Computed values

| Formula | System | Functional | Remark | Result |
|---|---|---|---|---|
| amorphous In-Ga-Zn-O (In:Ga:Zn = 5:1:3) | O atom (bonded to 2 In and 1 Ga; 2.99 Å from the defect) at an O vacancy holding one H (charge -1; as H on metal; the missing O was bonded to 4 In; nearest metals In at 1.8 Å, In at 1.9 Å, In at 2.1 Å, In at 2.8 Å and Ga at 3.7 Å) | r2SCAN | such values missed their lab check; a learned potential made the glass; it may ionize in a larger cell; metals trap two of the electrons, and in HSE06 such forms are almost never as stable as charge +1 | ¹⁷O QCC (C_Q) 4.74 MHz; η_Q 0.43 |
| non-crystalline InGaZnO₄ | O atom (bonded to 1 In, 1 Ga and 1 Zn; 2.45 Å from the defect) at an O vacancy holding one H (charge -1; as H on metal; the missing O was bonded to 2 In, 1 Ga and 1 Zn; nearest metals In at 1.8 Å, Zn at 1.9 Å, Ga at 2.3 Å, In at 2.6 Å and Zn at 3.0 Å) | LAK on r²SCAN geometries | such values missed their lab check; a learned potential made the glass; it may ionize in a larger cell; metals trap two of the electrons, and in HSE06 such forms are almost never as stable as charge +1 | ¹⁷O QCC (C_Q) 3.86 MHz |
| amorphous In-Ga-Zn-O (In:Ga:Zn = 1:2:1) | O atom (bonded to 2 Ga and 1 Zn; 3.89 Å from the defect) at an O vacancy holding one H (charge +1; as H on metal; the missing O was bonded to 2 In, 1 Ga and 1 Zn; nearest metals Zn at 2.0 Å, In at 2.2 Å, In at 2.3 Å, Ga at 2.5 Å and In at 3.3 Å) | HSE06 on r²SCAN geometries | such values missed their lab check; a learned potential made the glass | ¹⁷O QCC (C_Q) 5.19 MHz |
| a-InGaO (In:Ga = 1:5) | O atom (bonded to 3 Ga; 2.90 Å from the defect) at an O vacancy holding one H (charge +1; as H on metal; the missing O was bonded to 1 In and 2 Ga; nearest metals Ga at 1.6 Å, Ga at 2.0 Å, In at 2.5 Å, Ga at 3.3 Å and Ga at 3.6 Å) | r2SCAN | such values missed their lab check; a learned potential made the glass | ¹⁷O QCC (C_Q) 5.80 MHz; η_Q 0.16 |
| amorphous In-Ga-Zn oxide (In:Ga:Zn = 2:1:2) | O atom (bonded to 1 In, 1 Ga and 1 Zn; 3.60 Å from the defect) at an O vacancy with one H 3.5 Å away (charge -1; as H on metal; the missing O was bonded to 2 In and 1 Zn; the metals nearest to the vacant site are In at 1.6 Å, Zn at 1.7 Å, Zn at 1.8 Å, In at 3.6 Å and Zn at 4.0 Å) | HSE06 on r²SCAN geometries | such values missed their lab check; a learned potential made the glass; metals trap two of the electrons, and in HSE06 such forms are almost never as stable as charge +1 | ¹⁷O QCC (C_Q) 4.65 MHz |
| a-GaZnO (Ga:Zn = 1:1) | O atom (bonded to 2 Ga and 1 Zn; 2.01 Å from the defect) at interstitial H (charge +1; as a hydroxyl; nearest metals Zn at 2.4 Å, Zn at 2.5 Å, Zn at 2.5 Å, Ga at 3.0 Å and Zn at 3.0 Å) | r2SCAN | such values missed their lab check; a learned potential made the glass | ¹⁷O QCC (C_Q) -3.56 MHz; η_Q 0.29 |
| amorphous In-Ga-Zn-O (In:Ga:Zn = 1:3:2) | O atom (bonded to 2 In and 2 Ga at 1.86 to 2.38 Å), defect-free, quenched sample 8 | r²SCAN with semicore states | such values missed their lab check; a learned potential made the glass | ¹⁷O QCC (C_Q) 3.73 MHz |
| a-GaZnO (Ga:Zn = 5:1) | O atom (bonded to 2 Ga and 1 Zn at 1.81 to 2.02 Å), defect-free, quenched sample 4 | LAK on r²SCAN geometries | such values missed their lab check; a learned potential made the glass | ¹⁷O QCC (C_Q) 4.99 MHz |
| a-InGaO (In:Ga = 1:1) | O atom (bonded to 1 In and 2 Ga at 1.87 to 2.14 Å), defect-free, quenched sample 6 | LAK on r²SCAN geometries | such values missed their lab check; a learned potential made the glass | ¹⁷O QCC (C_Q) 5.51 MHz |
| amorphous In-Zn oxide (In:Zn = 5:1) | O atom (bonded to 3 In; 3.37 Å from the defect) at an O vacancy (charge 0; the missing O was bonded to 3 In; nearest metals In at 1.5 Å, In at 1.9 Å, In at 2.7 Å, In at 2.8 Å and Zn at 2.9 Å) | r2SCAN | such values missed their lab check; a learned potential made the glass | ¹⁷O QCC (C_Q) 4.88 MHz; η_Q 0.42 |
| amorphous In-Zn oxide (In:Zn = 1:1) | O atom (bonded to 4 In; 3.92 Å from the defect) at an O vacancy holding one H (charge +1; as H on metal; the missing O was bonded to 1 In and 3 Zn; nearest metals Zn at 2.0 Å, In at 2.2 Å, Zn at 2.3 Å, In at 3.0 Å and Zn at 3.1 Å) | r2SCAN | such values missed their lab check; a learned potential made the glass; includes a lasting rearrangement of the glass | ¹⁷O QCC (C_Q) -1.98 MHz; η_Q 0.73 |
| amorphous In-Ga-Zn-O (In:Ga:Zn = 1:4:1) | O atom (bonded to 3 Ga; to 3 Ga and 1 Zn without the defect; 2.56 Å from the defect) at an O vacancy holding one H (charge -1; as H on metal; the missing O was bonded to 1 In, 1 Ga and 1 Zn; nearest metals Ga at 1.7 Å, In at 2.0 Å, Zn at 2.2 Å, Ga at 3.2 Å and Ga at 3.7 Å) | HSE06 on r²SCAN geometries | such values missed their lab check; a learned potential made the glass; metals trap two of the electrons, and in HSE06 such forms are almost never as stable as charge +1 | ¹⁷O QCC (C_Q) 4.36 MHz |
| amorphous In-Ga oxide (In:Ga = 1:2) | O atom (bonded to 2 In and 1 Ga; 3.84 Å from the defect) at an O vacancy (charge 0; the missing O was bonded to 2 Ga; nearest metals Ga at 1.6 Å, Ga at 1.7 Å, Ga at 2.6 Å, In at 3.3 Å and In at 3.5 Å) | LAK on r²SCAN geometries | such values missed their lab check; a learned potential made the glass | ¹⁷O QCC (C_Q) 4.92 MHz |
| amorphous In-Ga-Zn-O (In:Ga:Zn = 3:2:1) | O atom (bonded to 2 Ga and 1 Zn; to 1 In, 2 Ga and 1 Zn without the defect; 1.81 Å from the defect) at interstitial H (charge -1; as a hydroxyl; nearest metals Ga at 2.5 Å, Ga at 2.6 Å, Ga at 2.6 Å, In at 2.8 Å and In at 2.8 Å) | r2SCAN | such values missed their lab check; a learned potential made the glass; it may ionize in a larger cell; metals trap two of the electrons, and in HSE06 such forms are almost never as stable as charge +1; includes a lasting rearrangement of the glass; the sign means little, as η is near 1 | ¹⁷O QCC (C_Q) -3.54 MHz; η_Q 0.97 |
| amorphous In-Ga oxide (In:Ga = 3:1) | O atom (bonded to 2 In and 1 Ga; to 3 In and 1 Ga without the defect; 2.52 Å from the defect) at an O vacancy with one H 3.7 Å away (charge -1; as H on metal; the missing O was bonded to 2 In and 1 Ga; the metals nearest to the vacant site are In at 2.0 Å, In at 2.0 Å, In at 3.4 Å, In at 3.4 Å and In at 3.5 Å) | HSE06 on r²SCAN geometries | such values missed their lab check; a learned potential made the glass; metals trap two of the electrons, and in HSE06 such forms are almost never as stable as charge +1 | ¹⁷O QCC (C_Q) 3.57 MHz |
| amorphous In-Ga-Zn-O (In:Ga:Zn = 4:1:1) | O atom (bonded to 4 In; to 3 In without the defect; 2.55 Å from the defect) at interstitial H (charge -1; as a hydroxyl; nearest metals Zn at 2.3 Å, In at 2.6 Å, In at 2.6 Å, Zn at 2.9 Å and In at 3.0 Å) | r2SCAN | such values missed their lab check; a learned potential made the glass; it may ionize in a larger cell; metals trap two of the electrons, and in HSE06 such forms are almost never as stable as charge +1 | ¹⁷O QCC (C_Q) 2.90 MHz; η_Q 0.46 |
| amorphous In-Ga-Zn oxide (In:Ga:Zn = 2:1:1) | O atom (bonded to 1 In and 2 Ga; 3.02 Å from the defect) at an O vacancy (charge 0; the missing O was bonded to 3 In and 1 Zn; nearest metals In at 1.8 Å, Zn at 2.1 Å, In at 2.3 Å, In at 2.3 Å and Ga at 3.3 Å) | r2SCAN | such values missed their lab check; a learned potential made the glass; the sign means little, as η is near 1 | ¹⁷O QCC (C_Q) -4.98 MHz; η_Q 0.94 |
| amorphous In-Ga-Zn-O (In:Ga:Zn = 2:3:1) | O atom (bonded to 2 In and 2 Ga at 1.91 to 2.26 Å), defect-free, quenched sample 4 | LAK on r²SCAN geometries | such values missed their lab check; a learned potential made the glass | ¹⁷O QCC (C_Q) 2.51 MHz |
| a-GaZnO (Ga:Zn = 1:5) | O atom (bonded to 1 Ga and 2 Zn; to 1 Ga and 3 Zn without the defect; 2.64 Å from the defect) at an O vacancy holding one H (charge -1; as H on metal; the missing O was bonded to 4 Zn; nearest metals Zn at 1.6 Å, Zn at 1.8 Å, Zn at 2.1 Å, Zn at 2.3 Å and Zn at 3.1 Å) | r2SCAN | such values missed their lab check; a learned potential made the glass; it may ionize in a larger cell; metals trap two of the electrons, and in HSE06 such forms are almost never as stable as charge +1 | ¹⁷O QCC (C_Q) 4.66 MHz; η_Q 0.33 |
| amorphous Ga-Zn oxide (Ga:Zn = 2:1) | O atom (bonded to 2 Ga and 2 Zn; 3.11 Å from the defect) at interstitial H (charge +1; as a hydroxyl; nearest metals Ga at 2.3 Å, Zn at 2.4 Å, Ga at 2.5 Å, Ga at 2.5 Å and Zn at 2.6 Å) | HSE06 on r²SCAN geometries | such values missed their lab check; a learned potential made the glass | ¹⁷O QCC (C_Q) 2.15 MHz |
| amorphous In-Ga-Zn-O (In:Ga:Zn = 2:1:3) | O atom (bonded to 4 Zn; 3.06 Å from the defect) at an O vacancy (charge 0; the missing O was bonded to 1 Ga and 3 Zn; nearest metals Ga at 1.6 Å, Zn at 1.7 Å, Zn at 1.9 Å, Zn at 2.4 Å and Zn at 3.4 Å) | HSE06 on r²SCAN geometries | such values missed their lab check; a learned potential made the glass | ¹⁷O QCC (C_Q) -2.63 MHz |
| a-InZnO (In:Zn = 2:1) | O atom (of a hydroxyl; neighbours Zn at 2.08 Å (which has 5 O), In at 2.17 Å (6 O), In at 2.32 Å (6 O); H at 0.981 Å; 0.98 Å from the defect) at interstitial H (charge -1; as a hydroxyl; nearest metals In at 2.2 Å, In at 2.5 Å, Zn at 2.5 Å, In at 2.9 Å and Zn at 3.2 Å) | LAK on r²SCAN geometries | such values missed their lab check; a learned potential made the glass; it may ionize in a larger cell; metals trap two of the electrons, and in HSE06 such forms are almost never as stable as charge +1 | ¹⁷O QCC (C_Q) -6.26 MHz; η_Q 0.45 |
| a-InZnO (In:Zn = 1:5) | O atom (bonded to 2 In and 2 Zn; 3.11 Å from the defect) at interstitial H (charge -1; as H on metal; nearest metals Zn at 1.6 Å, In at 1.9 Å, Zn at 2.2 Å, Zn at 3.1 Å and In at 3.2 Å) | HSE06 on r²SCAN geometries | such values missed their lab check; a learned potential made the glass; usually not the lowest form at this charge; includes a lasting rearrangement of the glass | ¹⁷O QCC (C_Q) 2.32 MHz |
| amorphous In-Ga-Zn-O (In:Ga:Zn = 5:1:6) | O atom (bonded to 1 In and 2 Zn; 2.84 Å from the defect) at an O vacancy with one H 2.7 Å away (charge -1; as H on metal; the missing O was bonded to 1 In and 3 Zn; the metals nearest to the vacant site are Zn at 1.6 Å, Zn at 1.8 Å, In at 2.0 Å, Zn at 2.2 Å and Zn at 3.1 Å) | LAK on r²SCAN geometries | such values missed their lab check; a learned potential made the glass; it may ionize in a larger cell; metals trap two of the electrons, and in HSE06 such forms are almost never as stable as charge +1 | ¹⁷O QCC (C_Q) -3.12 MHz |
| a-GaZnO (Ga:Zn = 1:2) | O atom (bonded to 1 Ga and 2 Zn; 3.18 Å from the defect) at interstitial H (charge -1; as H on metal; nearest metals Zn at 1.6 Å, Zn at 2.0 Å, Zn at 2.7 Å, Zn at 2.9 Å and Zn at 3.0 Å) | HSE06 on r²SCAN geometries | such values missed their lab check; a learned potential made the glass; usually not the lowest form at this charge; includes a lasting rearrangement of the glass | ¹⁷O QCC (C_Q) 4.32 MHz |
| a-InZnO (In:Zn = 1:2) | O atom (bonded to 3 Zn at 1.87 to 1.91 Å), defect-free, quenched sample 6 | LAK on r²SCAN geometries | such values missed their lab check; a learned potential made the glass | ¹⁷O QCC (C_Q) 4.70 MHz |
| amorphous In-Ga-Zn-O (In:Ga:Zn = 3:1:1) | O atom (bonded to 1 In, 1 Ga and 1 Zn at 1.82 to 2.13 Å), defect-free, quenched sample 8 | r²SCAN with semicore states | such values missed their lab check; a learned potential made the glass | ¹⁷O QCC (C_Q) 4.40 MHz |
| non-crystalline In₂O₃ | O atom (bonded to 4 In; 3.09 Å from the defect) at an O vacancy with one H 3.8 Å away (charge -1; as H on metal; the missing O was bonded to 3 In; the metals nearest to the vacant site are In at 1.8 Å, In at 1.9 Å, In at 2.2 Å, In at 3.5 Å and In at 3.5 Å) | LAK on r²SCAN geometries | such values missed their lab check; a learned potential made the glass; it may ionize in a larger cell; metals trap two of the electrons, and in HSE06 such forms are almost never as stable as charge +1 | ¹⁷O QCC (C_Q) -1.98 MHz |
| amorphous In-Ga oxide (In:Ga = 2:1) | O atom (bonded to 3 In and 1 Ga; 3.62 Å from the defect) at interstitial H (charge +1; as a hydroxyl; nearest metals In at 2.4 Å, In at 2.4 Å, In at 2.7 Å, Ga at 2.7 Å and Ga at 2.9 Å) | LAK on r²SCAN geometries | such values missed their lab check; a learned potential made the glass | ¹⁷O QCC (C_Q) -3.22 MHz |
| amorphous In-Ga-Zn-O (In:Ga:Zn = 1:1:4) | O atom (bonded to 2 Ga and 2 Zn; 3.58 Å from the defect) at interstitial H (charge +1; as a hydroxyl; nearest metals Zn at 2.4 Å, Ga at 2.4 Å, Zn at 2.6 Å, In at 2.7 Å and Ga at 2.8 Å) | HSE06 on r²SCAN geometries | such values missed their lab check; a learned potential made the glass; includes a lasting rearrangement of the glass | ¹⁷O QCC (C_Q) 1.94 MHz |
| non-crystalline Ga₂O₃ | O atom (bonded to 3 Ga; 3.29 Å from the defect) at interstitial H (charge -1; as H on metal; nearest metals Ga at 1.6 Å, Ga at 1.8 Å, Ga at 3.3 Å, Ga at 3.3 Å and Ga at 3.4 Å) | LAK on r²SCAN geometries | such values missed their lab check; a learned potential made the glass; usually not the lowest form at this charge | ¹⁷O QCC (C_Q) 4.19 MHz |
| amorphous In-Ga-Zn oxide (In:Ga:Zn = 1:3:6) | O atom (bonded to 2 Ga and 1 Zn; 3.44 Å from the defect) at interstitial H (charge -1; as H on metal; nearest metals Zn at 1.7 Å, Zn at 1.7 Å, Ga at 2.9 Å, Zn at 3.1 Å and Ga at 3.4 Å) | r2SCAN | such values missed their lab check; a learned potential made the glass; usually not the lowest form at this charge | ¹⁷O QCC (C_Q) 5.42 MHz; η_Q 0.65 |